Computed values

According to optB88-vdW, Pt at the Mo position in 2H-MoS2 (P63/mmc, no. 194) (substitution level 1/8) has a calculated largest E_g near the Fermi energy of 0.283 eV and a calculated E_LUMO − E_HOMO of 0.283 eV.
According to DD-RSH-CAM, Hf4TiS10 (P-3m1, no. 164) has a calculated largest E_g near the Fermi energy of 1.512 eV and a calculated E_LUMO − E_HOMO of 1.512 eV.
At the DD-r²SCANH level, CuInGa4Se8 (P-42m) shows a calculated largest E_g near the Fermi energy of 1.460 eV and a calculated E_LUMO − E_HOMO of 1.460 eV.
According to HSE06, Sc2GaAl3N6 (P4mm, no. 99) has a calculated largest E_g near the Fermi energy of 1.871 eV and a calculated E_LUMO − E_HOMO of 1.871 eV.
At the r²SCAN0 level, a neutral native Te interstitial in SnGe4Se4Te (Cm, no. 8) (30-atom supercell) (remark: doubtful) shows a calculated largest E_g near the Fermi energy of 0.685 eV and a calculated E_LUMO − E_HOMO of 0.685 eV.
According to HSE06, a neutral vacancy on the P sublattice (site 3 of 4) in Al4P3As (Amm2, no. 38) (32-atom supercell) (remark: doubtful: a hybrid seldom loses a moment, so this one has probably kept a false state from its start) has a calculated largest E_g near the Fermi energy of 1.403 eV, a calculated E_LUMO − E_HOMO of 0.000 eV, a total magnetization of the cell of 0.000 Bohr magnetons and a maximum atom-resolved spin moment of 0.000 Bohr magnetons.
At the HSE06 level, Sb at the Sn position in Si5Ge4Sn (C2, no. 5) (16.7% Sb doping) (remark: doubtful: the k-mesh, or the interpolation on it, may be too coarse) shows a calculated largest E_g near the Fermi energy of 0.796 eV.
At the r²SCANh level, BaSi2-type SrGe2 shows a calculated largest E_g near the Fermi energy of 0.816 eV and a calculated E_LUMO − E_HOMO of 0.816 eV.
At the LDA level, Al substituting for Ga in hexagonal InGaO3 (P63/mmc) (25% Al) shows a calculated largest E_g near the Fermi energy of 1.614 eV and a calculated E_LUMO − E_HOMO of 1.614 eV. As measured, undoped InGaO3 (β-Ga2O3 type, C2/m) has a band gap of 3.3 eV (approximate).
According to HSE06, a neutral interstitial H atom in NaSrVF6 (P312, no. 149) (27-atom supercell) (remark: doubtful) has a calculated largest E_g near the Fermi energy of 2.822 eV.
According to DD-PBE0, a neutral As antisite on the Al site (next to 1 As and 3 Sb) in In4Al4As3Sb5 (Cm, no. 8) (32-atom supercell) has a calculated largest E_g near the Fermi energy of 0.318 eV and a calculated E_LUMO − E_HOMO of 0.318 eV.
At the HSE06 level, Gd substituting for La in BaLaNO (R3m) (1 in 7) shows a calculated largest E_g near the Fermi energy of 1.917 eV, a calculated E_LUMO − E_HOMO of 1.917 eV, a total magnetization of the cell of 7 Bohr magnetons and a maximum atom-resolved spin moment of 6.865 Bohr magnetons.
According to DD-r²SCANH, ZnTe (R-3m, no. 166) has a calculated largest E_g near the Fermi energy of 2.005 eV and a calculated E_LUMO − E_HOMO of 2.005 eV. Experimentally, ZnTe (phase not stated) has a band gap of 2.26 eV (300 K, direct; zincblende and wurtzite not distinguished).
According to r²SCAN+rVV10, Pd at the Al position (site 2 of 3) in Al4CO4 (Cmc21, no. 36) (substitution level 1/24) (remark: doubtful) has a calculated largest E_g near the Fermi energy of 1.356 eV.
At the PBEsol level, Mg2SnSiN4 (P2221, no. 17) shows a calculated largest E_g near the Fermi energy of 1.961 eV and a calculated E_LUMO − E_HOMO of 1.961 eV.
At the HISS level, W8SiSe15 (P3m1) shows a calculated largest E_g near the Fermi energy of 0.613 eV and a calculated E_LUMO − E_HOMO of 0.613 eV.